DFT results

r2SCAN meta-GGA predicts that palladium(II) disulfate in P21/c, monoclinic (at 300 K) has a frequency at which the normalised accumulated lattice thermal conductivity reaches 50% of 41 cm-1.

r2SCAN meta-GGA predicts that Ge3Sb4O12 in I-43d (at 300 K) has a frequency at which the normalised accumulated lattice thermal conductivity reaches 50% of 34 cm-1 and a frequency at which the normalised accumulated lattice thermal conductivity reaches 90% of 101 cm-1.

r2SCAN meta-GGA gives Na2BO4H4Cl in P4/nmm, tetragonal (at 300 K) a frequency at which the normalised accumulated lattice thermal conductivity reaches 90% of 207 cm-1.

r2SCAN meta-GGA gives lithium hydrogen selenite in P212121, orthorhombic (at 300 K) a frequency at which the normalised accumulated lattice thermal conductivity reaches 50% of 45 cm-1.